Calculated properties

Task: estimate the DFT-LDA result for NaCdO2 (R-3m).
Answer: mean density of states in a window of roughly ±0.2 eV centred on EF 1.385 states/eV per atom and Fermi-surface average of vF 1.172 10⁵ m/s